Simulation summary

CsAuCl3 (112) deposited on rhombohedral GeTe (11-20) | r2SCAN+rVV10 with HSE06 band edges | VBO (CsAuCl3 − GeTe) -1.15 eV | CBO (CsAuCl3 − GeTe) -1.01 eV
InP (110) deposited on BaSiO3 (001) | r2SCAN+rVV10 with HSE06 band edges | VBO (InP − BaSiO3) 2.22 eV | CBO (InP − BaSiO3) -2.85 eV
GaSb/In0.3125Al0.125Ga0.5625As0.25Sb0.75 heterostructure, pseudomorphic on AlAs0.25Sb0.75(001) | HSE06+SOC | CBO (In0.3125Al0.125Ga0.5625As0.25Sb0.75 − GaSb) -0.240 eV | VBO (GaSb − In0.3125Al0.125Ga0.5625As0.25Sb0.75) 0.134 eV | computed band gap E_g of GaSb 0.650 eV | computed band gap E_g of In0.3125Al0.125Ga0.5625As0.25Sb0.75 0.544 eV
RbBr (110) on a ScAlN2 (110) [wurtzite (10-10)] substrate, coincidence cell 2 | r2SCAN+rVV10 | interface separation energy 0.764 J/m2 | closest atomic contact across the interface 2.74 Å | interface dipole potential -0.517 eV
TiO2 (112) (I41/amd) on a FeS2 (100) substrate | r2SCAN+rVV10 | interface separation energy 1.79 J/m2 | closest atomic contact across the interface 1.98 Å | interface dipole potential 0.380 eV
Dy (10-10) on a GeSe (001) substrate, coincidence cell 2 | r2SCAN+rVV10 with HSE06 band edges (remark: this method failed a lab check: a barrier's change between two metals on one substrate; 4f levels left out) | barrier height Φ_Bn 0.599 eV | barrier height Φ_Bp 0.733 eV
P21/m HfTe3(001) on Pnnm In4Se3(010) | r2SCAN+rVV10 with HSE06 band edges (remark: this method failed a lab check: a barrier's change between two metals on one substrate) | barrier height Φ_Bn 0.750 eV | barrier height Φ_Bp -0.127 eV
Au (110) on a Gd2Sn2O7 (110) substrate | r2SCAN+rVV10 with HSE06 band edges (remark: this method failed a lab check: a barrier's change between two metals on one substrate; 4f levels left out) | barrier height Φ_Bn 1.87 eV | barrier height Φ_Bp 2.69 eV
Ga2O3 (0001) (corundum structure)/Mo (110) interface | r2SCAN+rVV10 with HSE06 band edges | barrier height Φ_Bn 0.996 eV
PdSe (110) on a SnO2 (110) substrate | r2SCAN+rVV10 | interface separation energy 0.432 J/m2 | closest atomic contact across the interface 1.85 Å | interface dipole potential -0.495 eV
Al2TiO5 (010) on an InGaP2 (100) [zincblende (110)] substrate | r2SCAN+rVV10 | interface separation energy 0.373 J/m2 | closest atomic contact across the interface 2.25 Å | interface dipole potential -0.0266 eV
CaB2O4 (001) on a CaS (100) substrate | r2SCAN+rVV10 | interface separation energy 0.567 J/m2 | closest atomic contact across the interface 2.35 Å | interface dipole potential -0.109 eV
BeSe (100) on a Cu2ZnSnS4 (100) substrate, coincidence cell 2 | r2SCAN+rVV10 | closest atomic contact across the interface 2.18 Å
LaRh (010) on a BiS2 (10-1) substrate | r2SCAN+rVV10 | closest atomic contact across the interface 2.28 Å | interface dipole potential -1.77 eV
Ag2MoO4 (110) deposited on TiO2 (110) (P42/mnm) | r2SCAN+rVV10 with HSE06 band edges | VBO (Ag2MoO4 − TiO2) 0.486 eV | CBO (Ag2MoO4 − TiO2) 0.607 eV
Pb(001) on AlF3(11−20) (rhombohedral trifluoride structure) | r2SCAN+rVV10 | film–substrate separation 2.79 Å
Mg2GeO4 (111) deposited on La4Ti3O12 (0001) | r2SCAN+rVV10 with HSE06 band edges | VBO (Mg2GeO4 − La4Ti3O12) 0.416 eV | CBO (Mg2GeO4 − La4Ti3O12) 1.17 eV
MgH2 (110) deposited on InP (110) | r2SCAN+rVV10 with HSE06 band edges | VBO (MgH2 − InP) -2.26 eV | CBO (MgH2 − InP) 1.24 eV
Li2S (110) deposited on Ge (110), coincidence cell 2 | r2SCAN+rVV10 with HSE06 band edges | VBO (Li2S − Ge) -3.15 eV | CBO (Li2S − Ge) 0.499 eV
CdSnAs2 (110) deposited on AlSb (110) | r2SCAN+rVV10 with HSE06 band edges | VBO (CdSnAs2 − AlSb) -0.0592 eV | CBO (CdSnAs2 − AlSb) -1.42 eV
Au (111) on a CaF2 (111) substrate | r2SCAN+rVV10 | closest atomic contact across the interface 2.81 Å | interface dipole potential 0.528 eV
LaCuOSe (100) on a Bi2O2Se (103) substrate | r2SCAN+rVV10 | interface separation energy 0.926 J/m2 | closest atomic contact across the interface 2.07 Å | interface dipole potential -0.0517 eV
TiRu (100) on a CaMg2Bi2 (10-11) substrate | r2SCAN+rVV10 (remark: this method failed a lab check: work of separation) | interface separation energy 2.00 J/m2
Rh(001) on MgCO3(10−14) (calcite structure) | r2SCAN+rVV10 (remark: this method failed a lab check: a work of adhesion's change between two substrates) | work of interfacial separation per unit area 0.830 J/m2 | effective work of adhesion min(W_sep, 2γ_metal) 0.830 J/m2 | angle of contact 137 degrees
TiO2 (101) (I41/amd) on an Ar (110) substrate | r2SCAN+rVV10 | interface separation energy 0.131 J/m2 | closest atomic contact across the interface 3.26 Å | interface dipole potential 0.263 eV
Mo–CdZnTe2 (001) interface | r2SCAN with HSE06 band edges (remark: this method failed a lab check: a barrier's change between two contacts on one III–V crystal; this method failed a lab check: a barrier's change between two nitrides or other such compounds on Si or Ge) | barrier height Φ_Bn 0.914 eV | barrier height Φ_Bp 0.563 eV
MgSiAs2 (001) on a Ge (100) substrate, coincidence cell 2 | r2SCAN+rVV10 | closest atomic contact across the interface 2.46 Å
Sn (100) on a CaO (100) substrate | r2SCAN+rVV10 with HSE06 band edges (remark: this method failed a lab check: a barrier's change between two metals on one substrate) | barrier height Φ_Bn 2.51 eV | barrier height Φ_Bp 2.81 eV
Mg (10-10) on a SrCaSn (101) substrate, coincidence cell 2 | r2SCAN+rVV10 (remark: this method failed a lab check: work of separation) | interface separation energy 1.14 J/m2
F-43m InSb(110) on P4/nmm LaCuOS(102) | r2SCAN+rVV10 with HSE06 band edges | VBO (InSb − LaCuOS) 0.212 eV | CBO (InSb − LaCuOS) -2.56 eV
Pd (100) on an InVO4 (010) substrate, coincidence cell 2 | r2SCAN+rVV10 (remark: this method failed a lab check: work of separation) | interface separation energy 1.44 J/m2
Au (111) on a RbNdSe2 (10-14) substrate, coincidence cell 2 | r2SCAN+rVV10 | closest atomic contact across the interface 2.70 Å | interface dipole potential 1.62 eV